Simulation summary

formula & space group & case & measured & method & remark & result \\
\hline
orthorhombic silver gallium sulfide (AgGaS2) & Pmn21, orthorhombic & - & AgGaS2 (I-42d): formation enthalpy -302.8 kJ/mol (298 K, EMF) & DFT-PBEsol & - & ΔH_f -0.4 eV atom⁻¹ \\
Sr4CaS5 & I4/mmm & neutral H interstitial, 30-atom cell, from the pure elements & - & DFT-PBEsol & - & energy of formation 1.8 eV \\
IrF4 & Fdd2 & (010) surface, 14.3 Å film & - & hybrid DFT (HSE06) & - & surface energy σ 0.7 J m⁻² \\
tetragonal BaScAs & P4/nmm, tetragonal & - & - & DFT (r2SCAN) & - & cell volume per atom 34 Å^3/atom \\
monoclinic Y3Ru3Zn8 & C2/m, monoclinic & point defect Mn_Ru (8-fold site), site fraction 1/6 & - & DFT (r2SCAN) & - & energy of substitution -0.2 eV \\
tetragonal Ni2CuIn & I4/mmm, tetragonal & - & - & optB88-vdW & without LO-TO splitting & highest optical phonon frequency at Γ 236 1/cm \\
monoclinic Ru2P3N & Pm, monoclinic & - & - & MACE-MPA-0 (machine-learned potential) & - & polycrystalline transverse sound velocity 3.257 km s⁻¹; elastic Debye temperature θ_D 456.8 K \\
(110) tetragonal RuPt surface & P4/nmm, tetragonal & 5.7 Å slab & - & WC & - & E_vac − E_F 5.1 eV \\